We ran DFT (PBEsol) on rhombohedral ordered Si0.5Ge0.25Sn0.25 (11-20) (R3m) (hydrogen-terminated film, 6.1 Å thick) and found that its surface energy relative to the bulk and H2 molecules is 0.218 J/m². When hexagonal ordered Ta0.5Nb0.5N (P-6) is calculated with PET-OMat-S (machine-learned potential), the elastic constant C44 is 182.8 GPa, the Poisson's ratio (Hill average) is 0.259, the longitudinal speed of sound in a polycrystal is 6.957 km/s, the transverse speed of sound in a polycrystal is 3.969 km/s and the elastic Debye temperature is 578.6 K. When tetragonal LaOCl (100) (6.2 Å thick film) is calculated with HSE06@PBE, the calculated band gap is 5.61 eV. When carbon incorporated on the nitrogen sublattice (next to 4 Y) in trigonal GaY2N3 (P3m1) (sublattice concentration 1/12) is calculated with DFT (PBE), the net spin moment of the cell is 1 μB and the largest spin moment on one atom is 0.470 μB.